transition-state theory on ωB97M-V//r²SCAN+rVV10 gives the reaction SiCl2(g) + H* → SiHCl2* (insertion in a surface bond) at a surface Si atom at a step's edge on Si(001)-(2×1):H with non-rebonded SB steps (4.73 nm² cell) (remark: not checked against measurements) a log₁₀ of the rate of crossing the barrier from the gas, per free site, in s⁻¹, at p = 1 Torr and T = 400 °C of -2.3, a log₁₀ of the rate of crossing the barrier from the gas, per free site, in s⁻¹, at p = 1 Torr and T = 600 °C of -1.5, a log₁₀ of the rate of crossing the barrier from the gas, per free site, in s⁻¹, at p = 1 Torr and T = 800 °C of -0.9, a log₁₀ of the rate of crossing the barrier from the gas, per free site, in s⁻¹, at p = 1 Torr and T = 1000 °C of -0.5, a log10 k_ads→TS (k in s⁻¹) at 400 °C of 6.1 and a log10 k_ads→TS (k in s⁻¹) at 600 °C of 7.5. transition-state theory on r²SCAN+rVV10 gives the etch step (*O)3SiCl + H2O(g) → (*O)3Si(OH) + HCl(g) (H2O replacing Cl) on α-cristobalite SiO2(101) with 4.9 × 10¹⁴ Cl atoms per cm² (1.63 nm² cell) (remark: this method missed its lab check on barriers; a higher saddle may lie on the way) a log10 of the rate per vacant site in s⁻¹ for barrier crossing from the gas phase, 1 Torr and 25 °C of -7.2, a log10 of the rate per vacant site in s⁻¹ for barrier crossing from the gas phase, 1 Torr and 250 °C of -3.2, a log10 of the rate per vacant site in s⁻¹ for barrier crossing from the gas phase, 1 Torr and 600 °C of -1.0, a log10 k_ads→TS (s⁻¹) at 25 °C, adsorbed state as reactant of -1.7, a log10 k_ads→TS (s⁻¹) at 250 °C, adsorbed state as reactant of 3.8 and a log10 k_ads→TS (s⁻¹) at 600 °C, adsorbed state as reactant of 6.7.